formula  case  functional  remark  log10 of the equilibrium site occupancy (fraction of sites) by the intact molecule at 400 °C, neglecting reactions
hydroxylated α-cristobalite SiO$_2$(101) (4.9 single silanols/nm²)  MoO2Cl2 adsorbed on a full inhibitor layer of (dimethylamino)trimethylsilane (bound by SiMe3(NMe2) + H* → SiC3H9* + C2H7N; 2.5 per nm²), less one molecule per cell,, 1.63 nm² slab cell, gas phase at 10 Pa  transition-state theory on optB88-vdW//r2SCAN+rVV10  not checked against measurements; with estimated vibrations  -8.0